Simulation summary

Crystal & Symmetry & Case & Theory & Distance from the O atom to its nearest neighbour, Se (charge +1) [Å] & Distance from the O atom to its nearest neighbour, Se (charge 0) [Å] & Distance from the O atom to its nearest neighbour, Mg (charge -2) [Å] \\
\hline
cubic MgSe$_{4}$Zn$_{3}$ & P$\bar{4}$3m, no. 215 & oxygen interstitial defect (O$_\text{i}$), ordered alloy & hybrid DFT (HSE06) & 1.75 & 1.82 & 1.95 \\